formula; symmetry; system; method; remark; result
Cd4Zn3Te7; Imm2; Sb substituting for Cd (site 4 of 4), 1 in 8; HSE06; -; "a 4.494 angstrom; b-axis lattice constant 4.486 angstrom; cell length c 46.04 angstrom; average bond length at the dopant site (4 nearest neighbors) 3.069 angstrom; lattice volume change on a per-atom basis 1.891 %"
RuS; P4/nmm; sheet, 2 layers; rVV10; -; N(E) within ~0.2 eV of E_F 0.325 states/eV per atom
ScMn2Ga4; I4/mmm; -; SOGGA; doubtful: it includes the strain energy of another functional's geometry; heat of formation -0.34 eV/atom
Zn4P6N12Se; I-43m, #217; neutral N vacancy (VN), 46-atom supercell, referenced to the pure elements; HSE06; -; formation energy 4.00 eV
Cs4Ag2PBi; Amm2, #38; neutral Bi self-interstitial (Bi_i), 32-atom supercell, referenced to the pure elements; r²SCAN; doubtful; formation energy 1.07 eV
(0001)-oriented ScTi3In3 surface; P6_3/m, #176; thickness t = 7.0 Å; r²SCAN; -; N(E) within ~0.2 eV of E_F 1.429 states/eV per atom
(110)-oriented Sr3BeN2O surface; P4/mmm, #123; thickness t = 7.9 Å; PBEsol; -; EA 1.96 eV
La2Ni3PtSi2Ge2; I2_12_12_1, #24; -; SevenNet-0 (machine-learned potential); -; cell volume per atom 17.3 Å^3/atom
Ca2Sc2Sb2P; I4/mmm, #139; neutral Ca vacancy (VCa), 35-atom simulation cell; r²SCAN; -; N(E) within ~0.4 eV of E_F 0.475 states/eV per atom
PuNi5; P6/mmm, #191; Au-for-Ni substitution (AuNi) (6-fold site), 1 of 30 replaced; SevenNet-l3i5 (machine-learned potential); -; energy of substitution 0.83 eV
NbTa8; I4/mmm; -; MACE-MPA-0 (machine-learned potential); -; cell volume per atom 18.3 Å^3/atom
Au4Sn3Sb; Pmm2, #25; -; MS0; -; heat of formation -0.19 eV/atom